Computed values

[r2SCAN + T-matrix and Boltzmann transport] 4H-SiC (space group P63mc), O on C's site, 4H polytype, hexagonal (h) C site, neutral, O relaxed off the site, 1e20 defects/cm³, averaged over directions (remark: this method missed its lab check; rough, as a distortion around the defect is nearly unstable): k_L (T = 200 K) = 148 W/m·K, k_L (T = 400 K) = 96.8 W/m·K, k_L (T = 600 K) = 74.5 W/m·K